DFT results

Crystal	Space group	Case	Functional	Result
TlInH₆	Fm3̄m, #225	-	DFT (LDA)	density of states within about 0.2 eV of the Fermi level 0.149 states/eV per atom; shear modulus (Hill average) 22.73 GPa; Young's modulus (Hill average) 58.74 GPa; Poisson's ratio (Hill average) 0.292; longitudinal speed of sound in a polycrystal 4.037 km/s; transverse speed of sound in a polycrystal 2.189 km/s
Pd₂C	I4/mcm, #140	cell parameters taken from Pd₂B	DFT (r2SCAN)	density of states within about 0.2 eV of the Fermi level 0.450 states/eV per atom
Ga₂CuSc	Cmcm, #63	-	DFT (LDA)	density of states within about 0.2 eV of the Fermi level 0.443 states/eV per atom
Zn₄AuHf	P6/mmm, #191	-	DFT (PBEsol)	density of states within about 0.2 eV of the Fermi level 0.349 states/eV per atom
Rh₃Cr₂	I4/mmm, #139	-	OFR2	density of states within about 0.2 eV of the Fermi level 0.980 states/eV per atom
TiTa2S2Se4	P3m1	-	r2SCAN+D3(BJ)	density of states within about 0.2 eV of the Fermi level 0.693 states/eV per atom
Co2AuSn4	R-3m	at 2.5 GPa	hybrid DFT (HSE06)	density of states within about 0.2 eV of the Fermi level 0.337 states/eV per atom
AlRu₂Ti₃	P4/mmm, #123	-	LDA (VWN)	density of states within about 0.2 eV of the Fermi level 0.756 states/eV per atom
ordered Hf₀.₅Zr₀.₅W₂	F4̄3m, #216	cell parameters taken from HfZrCo₄	DFT (r2SCAN)	density of states within about 0.2 eV of the Fermi level 0.341 states/eV per atom
rock-salt InAs	Fm-3m	at 1 GPa	LAK	density of states within about 0.2 eV of the Fermi level 0.556 states/eV per atom; mean Fermi velocity 7.381 10⁵ m/s
Ga₂PbIr₂	P6₃/mmc, #194	-	hybrid DFT (HSE06)	density of states within about 0.2 eV of the Fermi level 0.293 states/eV per atom
ordered Cd₀.₅Zn₀.₅Te	P4/mmm, #123	-	DFT (r2SCAN)	density of states within about 0.2 eV of the Fermi level 0.448 states/eV per atom; mean Fermi velocity 4.859 10⁵ m/s
AlZn₃Sr₂	P6̄m2, #187	+2% isotropic strain within the (112̄0) plane	DFT (r2SCAN)	density of states within about 0.2 eV of the Fermi level 0.606 states/eV per atom
Al₂Cu₄Ir	R3̄m, #166	-	DFT (LDA)	density of states within about 0.2 eV of the Fermi level 0.351 states/eV per atom
AgCu7	Fm-3m	-	DFT (PBEsol)	density of states within about 0.2 eV of the Fermi level 0.313 states/eV per atom; shear modulus (Hill average) 59.31 GPa; Young's modulus (Hill average) 158.0 GPa; elastic constant C11 198.1 GPa; elastic constant C12 135.9 GPa; elastic constant C44 91.20 GPa
NiZrGeAs	P4/nmm	-	DFT (r2SCAN)	density of states within about 0.2 eV of the Fermi level 0.601 states/eV per atom; spin polarisation near the Fermi level -56.17 %; largest spin moment on one atom 0.280 μB